DFT results

[transition-state theory on RPBE//r2SCAN+rVV10] α-cristobalite SiO2(101) with 4.9 NH2 per nm², etch step (*O)2SiF2 + HCl(g) → (*O)SiClF2 + *OH (HCl breaking the Si-O back bond; once the site has reacted with 1 HF), 1.63 nm² cell (remark: r2SCAN+rVV10 missed its lab check on barriers; a proton is already shared or passed in the adsorbed state; the surface is metastable, as it has a lower form; this method's largest rise lies between other states): log10 of the rate constant of crossing the barrier in s⁻¹ (from the adsorbed state, 25 °C) = -15.9, log10 of the rate constant of crossing the barrier in s⁻¹ (from the adsorbed state, 250 °C) = -3.8